First-principles data

According to r²SCAN, against HSE06's band edges, Mg_Sc in rhombohedral scandium iridium oxide (ScIrO3) (No. 148) has an acceptor ionization energy ΔEA from the valence band edge of 0.65 eV and an ionization energy of the deepest defect level, measured from the nearer band edge of 0.65 eV.
At the r²SCAN, against HSE06's band edges level, N on O's site in Cu5AuGa2Al4O12 (P2/m) shows an acceptor ionization energy ΔEA from the valence band edge of 0.15 eV and an ionization energy of the deepest defect level, measured from the nearer band edge of 0.15 eV.
At the r²SCAN+rVV10, against HSE06's band edges level, Li on Zn's site in CdZn3O4 (Pmn21) (remark: with a trapped carrier that spread in a larger cell) shows an acceptor ionization energy ΔEA from the valence band edge of 0.21 eV and an ionization energy of the deepest defect level, measured from the nearer band edge of 0.21 eV.
According to r²SCAN+rVV10, against HSE06's band edges, Rb on Sr's site in Sr3Se2Br2 (R-3m) has an acceptor ionization energy ΔEA from the valence band edge of 0.72 eV, an ionization energy of the deepest defect level, measured from the nearer band edge of 0.72 eV, a peak position of the acceptor luminescence band of 2.58 eV and a classical barrier for nonradiative carrier capture of 3.09 eV.
According to r²SCAN+rVV10, against HSE06's band edges, N_O in trigonal SiOSe3 (No. 144) has an acceptor ionization energy ΔEA from the valence band edge of 0.82 eV, an ionization energy of the deepest defect level, measured from the nearer band edge of 0.82 eV, a peak position of the acceptor luminescence band of 1.55 eV and a classical barrier for nonradiative carrier capture of 1.76 eV.
According to r²SCAN, against HSE06's band edges, Na_Cd in orthorhombic cesium lanthanum cadmium telluride (CsLaCdTe3) (No. 63) has an acceptor ionization energy ΔEA from the valence band edge of 0.42 eV and an ionization energy of the deepest defect level, measured from the nearer band edge of 0.42 eV.
At the a hydrogen-like model (on r²SCAN's band mass) level, Zn_Al in orthorhombic ordered In0.25Al0.75Sb (No. 26) (remark: a hydrogen-like estimate) shows an acceptor ionization energy ΔEA from the valence band edge of 0.03 eV and an ionization energy of the deepest defect level, measured from the nearer band edge of 0.03 eV.
According to a hydrogen-like model (on r²SCAN+rVV10's band mass), P_S in irarsite (IrAsS) (No. 198) (remark: a hydrogen-like estimate) has an acceptor ionization energy ΔEA from the valence band edge of 0.03 eV and an ionization energy of the deepest defect level, measured from the nearer band edge of 0.03 eV.
According to r²SCAN+rVV10, against HSE06's band edges, Zn_In in orthorhombic InOCl (No. 59) has an acceptor ionization energy ΔEA from the valence band edge of 1.41 eV.
According to r²SCAN+rVV10, against HSE06's band edges, Rb on Sr's site in Sr3Te2Br2 (R-3m) has an acceptor ionization energy ΔEA from the valence band edge of 0.52 eV, an ionization energy of the deepest defect level, measured from the nearer band edge of 0.52 eV, a peak position of the acceptor luminescence band of 2.29 eV and a classical barrier for nonradiative carrier capture of 4.20 eV.
According to r²SCAN, against HSE06's band edges, Pd on Ag's site in Ag3ScSb2S6 (R-3) has an acceptor ionization energy ΔEA from the valence band edge of 0.39 eV, an ionization energy of the deepest defect level, measured from the nearer band edge of 0.39 eV, a photon energy ħω_max at the maximum of the defect emission band of 1.45 eV and a classical barrier for nonradiative carrier capture of 2.17 eV.
At the r²SCAN, against HSE06's band edges level, Li_Zn in triclinic CuZn14Al9V8N32 (No. 1) shows an acceptor ionization energy ΔEA from the valence band edge of 0.42 eV, an ionization energy of the deepest defect level, measured from the nearer band edge of 0.42 eV, a peak position of the acceptor luminescence band of 1.94 eV and a classical barrier for nonradiative carrier capture of 3.66 eV.
At the r²SCAN, against HSE06's band edges level, Rb_Sr in rhombohedral ordered Ba0.25Sr0.75Te0.5Se0.5 (No. 166) shows an acceptor ionization energy ΔEA from the valence band edge of 0.30 eV, an ionization energy of the deepest defect level, measured from the nearer band edge of 0.30 eV, a photon energy ħω_max at the maximum of the defect emission band of 1.91 eV and a classical barrier for nonradiative carrier capture of 2.84 eV.
At the r²SCAN+rVV10, against HSE06's band edges level, As_Te in trigonal MgBe2Te2Se (No. 156) shows an acceptor ionization energy ΔEA from the valence band edge of 0.61 eV and an ionization energy of the deepest defect level, measured from the nearer band edge of 0.61 eV.
According to r²SCAN+rVV10, against HSE06's band edges, Li on Be's site in ZnBeS2 (Pna21) has an acceptor ionization energy ΔEA from the valence band edge of 0.49 eV and an ionization energy of the deepest defect level, measured from the nearer band edge of 0.49 eV.
According to r²SCAN+rVV10, against HSE06's band edges, Pb_Bi in trigonal Bi3SeBr7 (No. 156) has an acceptor ionization energy ΔEA from the valence band edge of 0.95 eV, an ionization energy of the deepest defect level, measured from the nearer band edge of 0.95 eV, a peak position of the acceptor luminescence band of 1.36 eV and a classical barrier for nonradiative carrier capture of 0.79 eV.